We ran r2SCAN ΔSCF on r2SCAN+rVV10 geometries on a surface F atom (bonded to Hf; 0.5 Å below the adsorbate-free surface's top heavy atom) beside reacted AlMe3 (split into CH3Al (on F) and C2H6 (with no bond to the surface)) on fluorinated monoclinic HfO2(-111), with 18.3 F per nm² (coverage 0.76 per nm²) (remark: its lab check passed, but had no case like this; the surface is metastable, as it has a lower form; other products may be lower) and found that its F 1s XPS binding energy referred to the vacuum level of the surface before adsorption and calibrated to a single measured peak is 691.26 eV.

We ran PBEsol ΔSCF on r2SCAN+rVV10 geometries on an F atom (bonded to Ta; F-Ta 1.88 Å; one of 3 alike) of intact adsorbed TaF5 on adsorbate-free Si(100) with buckled Si-Si dimers in a p(2×2) arrangement (surface coverage 0.85 nm⁻²) (remark: its lab check passed, but had no case like this; partly dissociated, with a bond stretched by over 18%; less sure, as electrons probably drifted into a level that the hole pulls down) and found that its F 1s XPS binding energy referred to the vacuum level of the surface before adsorption and calibrated to a single measured peak is 690.53 eV.

When an F atom (in F5Mo; bonded to Mo; accepting 2 H bonds from O) of reacted MoF6 (split into F5MoO (with O from the slab, with no bond to the surface) and F (on Al)) on amorphous Al2O3 with 7.2 OH per nm² (coverage 0.90 per nm²) is calculated with r2SCAN ΔSCF on r2SCAN+rVV10 geometries (remark: its lab check passed, but had no case like this; one small patch, and a learned potential made the glass; the surface is metastable, as it has a lower form; includes a rearrangement of the slab; other products may be lower), the F 1s XPS binding energy referred to the vacuum level of the surface before adsorption and calibrated to a single measured peak is 689.74 eV.

We ran PBEsol ΔSCF on r2SCAN+rVV10 geometries on an F atom (in F5W; bonded to W; one of 5 alike) of reacted WF6 (split into CH3F5W (with CH3 from the slab, with no bond to the surface) and F (on Si)) on CH3-capped (101) facet of SiO2 in the α-cristobalite phase with 4.9 Si–CH3 bonds per nm² (surface coverage 0.61 nm⁻²) (remark: its lab check passed, but had no case like this; other products may be lower) and found that its F 1s XPS binding energy referred to the vacuum level of the surface before adsorption and calibrated to a single measured peak is 691.26 eV.